DFT results

Compound & System & Method & Remark & A$_{iso}$(⁶¹Ni) [MHz] \\
\hline
m-zirconia & Zr-site Ni (Ni$_\text{Zr}$), charge 0, spin 1, about C1 symmetry, nucleus: Ni with 6 O at 1.86 to 2.18 Å, part of the defect and with the most spin & DFT-HSE06 & transition-metal guests' couplings missed their lab check; a lower, rearranged state exists; much of the isotropic part may be the PAW potential's error; the orbital term is left out, and may be large & 20.1 \\